Calculated properties

* Ag2Mg3Y2 (No. 12): DFT (r2SCAN) density of states at the Fermi energy 0.63 per eV per atom
* IrSr2B10 (No. 55): DFT (r2SCAN) density of states at the Fermi energy 0.19 per eV per atom
* InIr2Zr2 (No. 127): DFT (r2SCAN) density of states at the Fermi energy 0.51 per eV per atom
* AlGa2Sc (No. 123): DFT (r2SCAN) density of states at the Fermi energy 0.37 per eV per atom
* Pd2SrAsP (No. 139): DFT (r2SCAN) density of states at the Fermi energy 0.36 per eV per atom
* Pt2PdMn (No. 123): DFT (r2SCAN) density of states at the Fermi energy 0.79 per eV per atom
* Ga2Au2SrBa (No. 164): DFT (r2SCAN) density of states at the Fermi energy 0.81 per eV per atom
* BiSc2 (No. 129): DFT (r2SCAN) density of states at the Fermi energy 0.64 per eV per atom
* Sc6MnBi2 (P-62m): DFT (r2SCAN) density of states at the Fermi energy 0.43 per eV per atom
* Al4TaZr (No. 216): DFT (r2SCAN) density of states at the Fermi energy 0.37 per eV per atom
* Au5AgBa6 (No. 71): DFT (r2SCAN) density of states at the Fermi energy 0.87 per eV per atom
* Pd14MnGe (No. 38): DFT (r2SCAN) density of states at the Fermi energy 1.23 per eV per atom